{"compound": "a-SiO₂ with a surface fluorine concentration of 4.1 at./nm²", "system": "etch step (*O)2SiF2 + CH3F(g) → (*O)SiF3 + *OCH3 (CH3F breaking the Si-O back bond; once the site has reacted with 1 HF), at the Si that starts bonded to F at 1.56, F at 1.57, O at 1.60 and O at 1.60 Å, whose 1.60 Å bond breaks, 1.45 nm² cell", "method": "rev-vdW-DF2//r²SCAN+rVV10", "remark": "not checked against measurements; one patch of a glass that a learned potential made; one site of one small amorphous model; the surface is metastable, as it has a lower form", "adsorption energy before reaction (negative if bound) [eV]": -0.28, "reaction energy (from the separated reactants to the product) [eV]": -0.41}
{"compound": "clean Si(111)-2×2 with adatoms", "system": "reaction GeCl4(g) → GeCl3* + Cl* (dissociative adsorption; GeCl3 goes to the Si rest atom and Cl to the Si adatom) at an adatom and the nearest rest atom (bare Si and bare Si), 1.54 nm² cell", "method": "rev-vdW-DF2//r²SCAN+rVV10", "remark": "not checked against measurements", "adsorption energy before reaction (negative if bound) [eV]": -0.98, "reaction energy (from the separated reactants to the product) [eV]": -2.93}
{"compound": "H-saturated Ge(100)-(2×1) dimer surface, one H per dimer atom", "system": "reaction Ge-H* + ZrCl4 → Ge-ZrCl3* + HCl (ligand exchange on a hydrogen-ended surface), 1.28 nm² cell", "method": "r²SCAN+rVV10", "remark": "not checked against measurements", "adsorption energy before reaction (negative if bound) [eV]": -0.57, "reaction energy (from the separated reactants to the separated products) [eV]": 1.08, "reaction energy (from the separated reactants to the adsorbed products, before desorption) [eV]": 0.65, "desorption energy of the gaseous product [eV]": 0.43}
{"compound": "β-Si₃N₄(0001) surface with 6.0 NH₂/nm² and 6.0 NH/nm²", "system": "reaction N-H* + Fe(iPr-amd)2 → N-Fe(iPr-amd)* + HiPr-amd (first ligand exchange; iPr-amd = N,N'-diisopropylacetamidinato), 1.50 nm² cell", "method": "rev-vdW-DF2//r²SCAN+rVV10", "remark": "not checked against measurements", "adsorption energy before reaction (negative if bound) [eV]": -0.81, "reaction energy (from the separated reactants to the separated products) [eV]": 0.45, "reaction energy (from the separated reactants to the separated products, at the best site found) [eV]": 0.23, "reaction energy (from the separated reactants to the adsorbed products, before desorption) [eV]": -0.20, "desorption energy of the gaseous product [eV]": 0.65}